Calculated properties

With GGA-PBE, we obtain for SnGe$_2$SiO$_8$ (C2) a formation energy of -1.83 eV per atom.
With PET-OMat-S (machine-learned potential), we obtain for SnCs$_2$GeBrCl$_5$ (Pmmm) a formation energy of -1.52 eV per atom.
With GGA-PBEsol, we obtain for Co$_6$MgGe$_6$ (P6/mmm) a formation energy of -0.31 eV per atom.
With PET-OMAD-S+D3(BJ) (machine-learned potential), we obtain for Mg4CdS5 (I-4m2) a formation energy of -1.33 eV per atom.